Calculated properties

Mg and Hf co-doped wurtzite GaN (25% and 25% of cation sites, respectively), stress-free, one quasi-random Ga24Mg12Hf12N48 cell, uniform polarization reversal through the layered hexagonal structure by r²SCAN+rVV10 -> volume per cation at the transition state 23.95 Å³, axial ratio c/a at the transition state 1.293, calculated electronic band gap (at the transition state) 1.90 eV
polar o-ZrO2 co-doped on the cation sublattice with La (6.25%) and Ta (6.25%), stress-free, one quasi-random Zr28La2Ta2O64 cell, uniform polarization reversal with oxygen crossing the cation planes, through Pbcm by r²SCAN+rVV10 -> volume per cation at the transition state 33.72 Å³, calculated electronic band gap (at the transition state) 4.09 eV
antipolar orthorhombic (Pbca) HfO2 with Al on 6.25% of the cation sites and compensating vacancies on 1.56% of the O sites, with the dopants filling adjacent cation planes in turn, normal to the polar phase's c axis, stress-free, Hf30Al2O63 cell by r²SCAN+rVV10 -> volume per cation 32.51 Å³
polar o-HfO2 co-doped on the cation sublattice with Y (3.12%) and Ta (3.12%), stress-free, one quasi-random Hf30YTaO64 cell, uniform polarization reversal with the polar and spacer layers swapping roles by r²SCAN+rVV10 (remark: another path to the same state is lower) -> volume per cation at the transition state 35.31 Å³, calculated electronic band gap (at the transition state) 4.69 eV
layered hexagonal AlN doped with 4.17 cat% B, held flat, clamped to the wurtzite phase's (0001) plane at 0% biaxial strain, one quasi-random Al46B2N48 cell by r²SCAN+rVV10 -> volume per cation 18.45 Å³, ratio of lattice constants c/a 1.455, average biaxial film stress σf (compressive negative) -30.6 GPa
zinc blende AlN with Mg on 25% of the cation sites and Mo on 8.33% of the cation sites, stress-free, one quasi-random Al32Mg12Mo4N48 cell by r²SCAN+rVV10 -> volume per cation 22.44 Å³
Hf0.5Zr0.5O2:Yb (Pca2₁, 12.5% cation-site substitution, 3.12% of O sites vacant for charge balance), stress-free, one quasi-random Hf14Zr14Yb4O62 cell, uniform polarization reversal with the polar and spacer layers swapping roles by r²SCAN+rVV10 (remark: 4f levels left out) -> volume per cation at the transition state 34.07 Å³, calculated electronic band gap (at the transition state) 4.15 eV
Pca2₁ Hf0.5Zr0.5O2 with 12.5% Sn on the cation sites, stress-free, one quasi-random Hf14Zr14Sn4O64 cell, uniform polarization reversal with oxygen crossing the cation planes, through Pbcm by r²SCAN+rVV10 -> volume per cation at the transition state 32.65 Å³, calculated electronic band gap (at the transition state) 4.33 eV
polar orthorhombic (Pca21) ZrO2 with Mg on 3.12% of the cation sites and Mo on 3.12% of the cation sites, stress-free, one quasi-random Zr30MgMoO64 cell by r²SCAN+rVV10 -> volume per cation 33.76 Å³, ⟨δ_polar⟩ of the anions from fluorite sites 0.280 Å
wurtzite GaN with Ca on 8.33% of the cation sites and Hf on 8.33% of the cation sites, stress-free, one quasi-random Ga40Ca4Hf4N48 cell, uniform polarization reversal through the layered hexagonal structure by r²SCAN+rVV10 -> volume per cation at the transition state 23.35 Å³, axial ratio c/a at the transition state 1.372, calculated electronic band gap (at the transition state) 1.63 eV
Pca2₁ HfO2 with 6.25% Si on the cation sites, clamped to the polar phase's (111) plane at 0% biaxial strain, in its own lowest orientation, one quasi-random Hf30Si2O64 cell by r²SCAN+rVV10 -> volume per cation 32.94 Å³, average biaxial film stress σf (compressive negative) -0.4 GPa
HfO2 in the centrosymmetric orthorhombic Pbcn structure with vanadium substituting for 6.25% of the cations and nitrogen for 3.12% of the anions, stress-free, one quasi-random Hf30V2O62N2 cell by r²SCAN+rVV10 -> volume per cation 35.97 Å³
monoclinic P21/c Hf0.5Zr0.5O2 with 3.12% cation-site Ba doping and 1.56% of O sites vacant for charge compensation, clamped to the polar phase's (111) plane at 0% biaxial strain, in its own lowest orientation, one quasi-random Zr16Hf15BaO63 cell by r²SCAN+rVV10 (remark: the monoclinic phase is strongly distorted) -> volume per cation 35.62 Å³, average biaxial film stress σf (compressive negative) 2.8 GPa
Pca2₁ Hf0.5Zr0.5O2 with 3.12% Si on the cation sites, stress-free, one quasi-random Zr16Hf15SiO64 cell, uniform polarization reversal with the polar and spacer layers swapping roles by r²SCAN+rVV10 (remark: another path to the same state is lower) -> volume per cation at the transition state 35.30 Å³, calculated electronic band gap (at the transition state) 4.85 eV
polar orthorhombic (Pca21) Hf0.5Zr0.5O2 with uncompensated vacancies on 1.56% of the O sites, stress-free, one quasi-random Hf16Zr16O63 cell by r²SCAN+rVV10 -> volume per cation 33.43 Å³, ⟨δ_polar⟩ of the anions from fluorite sites 0.296 Å
polar orthorhombic (Pca21) HfO2 with Y on 6.25% of the cation sites and compensating vacancies on 1.56% of the O sites, (001) film at -1% biaxial strain, one quasi-random Hf30Y2O63 cell by r²SCAN+rVV10 -> volume per cation 33.03 Å³, ⟨δ_polar⟩ of the anions from fluorite sites 0.278 Å, average biaxial film stress σf (compressive negative) -4.8 GPa
Pca2₁ HfO2 with 12.5% Ce on the cation sites, stress-free, one quasi-random Hf28Ce4O64 cell, uniform polarization reversal with the polar and spacer layers swapping roles by r²SCAN+rVV10 (remark: another path to the same state is lower) -> volume per cation at the transition state 36.14 Å³, calculated electronic band gap (at the transition state) 2.45 eV
ZrO2:Lu (Pca2₁, 6.25% cation-site substitution, 1.56% of O sites vacant for charge balance), stress-free, one quasi-random Zr30Lu2O63 cell by r²SCAN+rVV10 -> volume per cation 34.14 Å³, ⟨δ_polar⟩ of the anions from fluorite sites 0.271 Å
sphalerite-structure Al0.67Sc0.33N:La (8.33 at.% of cations), stress-free, one quasi-random Al28Sc16La4N48 cell by r²SCAN+rVV10 -> volume per cation 24.71 Å³
lanthanum- and titanium-doped Pca2_1 HfO2 with the two dopants on 12.5% and 6.25% of the cation sites respectively and 3.12% of the O sites vacant for charge compensation, stress-free, one quasi-random Hf26La4Ti2O62 cell, uniform polarization reversal with the polar and spacer layers swapping roles by r²SCAN+rVV10 (remark: the polar phase is strongly distorted; the band's highest image may be no saddle) -> volume per cation at the transition state 34.35 Å³, calculated electronic band gap (at the transition state) 3.56 eV
Mg and Hf co-doped wurtzite GaN (12.5% and 12.5% of cation sites, respectively), stress-free, one quasi-random Ga36Mg6Hf6N48 cell, uniform polarization reversal through the layered hexagonal structure by r²SCAN+rVV10 -> volume per cation at the transition state 23.01 Å³, axial ratio c/a at the transition state 1.361, calculated electronic band gap (at the transition state) 1.73 eV
sphalerite-structure Zn0.67Mg0.33O:Sr (8.33 at.% of cations), stress-free, one quasi-random Zn28Mg16Sr4O48 cell by r²SCAN+rVV10 -> volume per cation 24.54 Å³
zinc blende AlN with Nd on 33.3% of the cation sites, stress-free, one quasi-random Al32Nd16N48 cell by r²SCAN+rVV10 -> volume per cation 26.09 Å³
wurtzite AlN with In on 16.7% of the cation sites, stress-free, one quasi-random Al40In8N48 cell, lowest unconstrained path found for polarization reversal in 48 formula units by r²SCAN+rVV10 -> volume per cation at the transition state 22.64 Å³, axial ratio c/a at the transition state 1.617, calculated electronic band gap (at the transition state) 3.15 eV
antipolar orthorhombic (Pbca) ZrO2 with Y on 6.25% of the cation sites and compensating vacancies on 1.56% of the O sites, with the dopants filling adjacent cation planes in turn, normal to the polar phase's c axis, stress-free, Zr30Y2O63 cell by r²SCAN+rVV10 -> volume per cation 33.99 Å³
B1-phase Al0.67Sc0.33N with La occupying 4.17% of cation sites, stress-free, one quasi-random Al30Sc16La2N48 cell by r²SCAN+rVV10 -> volume per cation 19.69 Å³
tetragonal (P42/nmc) HfO2 with Sc on 6.25% of the cation sites and compensating vacancies on 1.56% of the O sites, clamped to the polar phase's (001) plane at -3% biaxial strain, in its own lowest orientation, one quasi-random Hf30Sc2O63 cell by r²SCAN+rVV10 -> volume per cation 32.06 Å³, average biaxial film stress σf (compressive negative) -9.7 GPa
polar o-ZrO2 co-doped on the cation sublattice with Y (6.25%) and Nb (6.25%), (001) film at 0% biaxial strain, one quasi-random Zr28Y2Nb2O64 cell, uniform polarization reversal with oxygen crossing the cation planes, through Pbcm by r²SCAN+rVV10 -> volume per cation at the transition state 33.27 Å³, calculated electronic band gap (at the transition state) 3.72 eV
3.12 cat.% Si-doped tetragonal HfO2 (P42/nmc) with 3.12% uncompensated O vacancies per O site, stress-free, one quasi-random Hf31SiO62 cell by r²SCAN+rVV10 -> volume per cation 32.65 Å³
wurtzite GaN with Mg on 4.17% of the cation sites and O on 4.17% of the anion sites, stress-free, one quasi-random Ga46Mg2N46O2 cell by r²SCAN+rVV10 -> volume per cation 22.71 Å³, ratio of lattice constants c/a 1.626, average internal structural parameter u 0.3774
polar orthorhombic (Pca21) ZrO2 with Sc on 6.25% of the cation sites and compensating vacancies on 1.56% of the O sites, (001) film at +1% biaxial strain, one quasi-random Zr30Sc2O63 cell, uniform polarization reversal with the polar and spacer layers swapping roles by r²SCAN+rVV10 -> volume per cation at the transition state 34.39 Å³, calculated electronic band gap (at the transition state) 4.25 eV
tetragonal (P42/nmc) ZrO2:Ba with Ba at a cation-site fraction of 6.25% and compensating V_O at an O-site fraction of 3.12%, stress-free, one quasi-random Zr30Ba2O62 cell by r²SCAN+rVV10 (remark: the tetragonal cell is distorted, and is tetragonal only on average) -> volume per cation 34.40 Å³